Computed values

* HfSn3Ge2Si2O16 [P1, No. 1]: DFT-PBEsol average bond length from Hf to its 4 closest atoms 1.937 Å